According to optB88-vdW//r²SCAN+rVV10, the reaction HfCp2Me2 → C12H15Hf* + H* (by C-H scission; HfCp2Me2 = bis(cyclopentadienyl)dimethylhafnium) at a full inhibitor layer of acetylacetone (enol) (bound by Hacac → C5H7O2* + ½ H2; 2.5 per nm²) on clean (0001) facet of Ru (simulation cell cross-section 1.57 nm²) (remark: not checked against measurements; the inhibitors move aside, over an unknown barrier) has an apparent barrier (transition state vs. separated reactants) of 0.72 eV, an activation barrier relative to the adsorbed state of 1.82 eV, an inhibitor-induced shift in transition-state energy (inhibited minus uninhibited surface, each at its best site) of 1.68 eV and an energy change of reaction from isolated reactants to adsorbed products of 0.18 eV. At the optB88-vdW//r²SCAN+rVV10 level, the reaction O-H* + Y(MeCp)3 → O-Y(MeCp)2* + MeCpH (Y(MeCp)3 = tris(methylcyclopentadienyl)yttrium) at a full inhibitor layer of aniline (bound by aniline + OH* → C6H6N* + H2O; 4.2 per nm²) on amorphous HfO₂ film surface with an areal OH density of 6.7/nm² (simulation cell cross-section 1.19 nm²) (remark: not checked against measurements; a surface atom is drawn up, over an unknown barrier; from a constrained structure, not a true saddle; one patch of a glass that a learned potential made) shows an apparent barrier (transition state vs. separated reactants) of 2.11 eV, an activation barrier relative to the adsorbed state of 3.22 eV and an inhibitor-induced shift in transition-state energy (inhibited minus uninhibited surface, each at its best site) of 3.25 eV. According to rev-vdW-DF2//r²SCAN+rVV10, the reaction Mo(CO)6 → Mo(CO)5* + CO* at a full inhibitor layer of benzotriazole (bound by benzotriazole → C6H4N3* + ½ H2; 5.0 per nm²) on pristine (100) surface of TiN (simulation cell cross-section 1.78 nm²) (remark: not checked against measurements; from a constrained structure, not a true saddle) has an apparent barrier (transition state vs. separated reactants) of 7.55 eV, an activation barrier relative to the adsorbed state of 7.86 eV and an inhibitor-induced shift in transition-state energy (inhibited minus uninhibited surface, each at its best site) of 8.12 eV. According to rev-vdW-DF2//r²SCAN+rVV10, the reaction HfCp(NMe2)3 → C11H22HfN3* + H* (by C-H scission; HfCp(NMe2)3 = (cyclopentadienyl)tris(dimethylamido)hafnium) at a full inhibitor layer of isopropanol (bound by iPrOH → C3H7O* + ½ H2; 3.4 per nm²) on clean (111) facet of Cu (simulation cell cross-section 1.48 nm²) (remark: not checked against measurements; the inhibitors move aside, over an unknown barrier) has an apparent barrier (transition state vs. separated reactants) of 0.70 eV, an activation barrier relative to the adsorbed state of 1.28 eV and an inhibitor-induced shift in transition-state energy (inhibited minus uninhibited surface, each at its best site) of 1.04 eV. According to rev-vdW-DF2//r²SCAN+rVV10, the reaction [C8H17O3P]H* + Ru(EtCp)2 → [C8H17O3P]Ru(EtCp)* + EtCpH (Ru(EtCp)2 = bis(ethylcyclopentadienyl)ruthenium) at a full inhibitor layer of octylphosphonic acid (bound by OctPO3H2 + OH* → PC8H18O3* + H2O; 4.1 per nm²), less one molecule per cell, on amorphous SiO₂ film surface with an areal OH density of 4.1/nm² (simulation cell cross-section 1.45 nm²) (remark: not checked against measurements; a higher saddle may lie on the way; from a constrained structure, not a true saddle; one patch of a glass that a learned potential made; the reference layer relaxed to a lower form; the slab has a lower form) has an apparent barrier (transition state vs. separated reactants) of 2.43 eV and an activation barrier relative to the adsorbed state of 3.12 eV. At the optB88-vdW//r²SCAN+rVV10 level, the reaction WF6 → WF5* + F* at a full inhibitor layer of acetylacetone (enol) (bound by Hacac → C5H7O2* + ½ H2; 2.7 per nm²) on clean (110) facet of W (simulation cell cross-section 1.48 nm²) (remark: not checked against measurements; the inhibitors move aside, over an unknown barrier; the top may be a constrained point on the way into the layer) shows an apparent barrier (transition state vs. separated reactants) of 0.81 eV and an inhibitor-induced shift in transition-state energy (inhibited minus uninhibited surface, each at its best site) of 2.46 eV. At the optB88-vdW//r²SCAN+rVV10 level, the reaction O-H* + WOCl4 → O-WOCl3* + HCl at a full inhibitor layer of aniline (bound by aniline + OH* → C6H6N* + H2O; 4.5 per nm²) on amorphous Al₂O₃ film surface with an areal OH density of 7.2/nm² (simulation cell cross-section 1.11 nm²) (remark: not checked against measurements; from a constrained structure, not a true saddle; its electronic state is in doubt; one patch of a glass that a learned potential made; the slab has a lower form) shows an apparent barrier (transition state vs. separated reactants) of 3.62 eV, an activation barrier relative to the adsorbed state of 4.30 eV and an inhibitor-induced shift in transition-state energy (inhibited minus uninhibited surface, each at its best site) of 4.91 eV.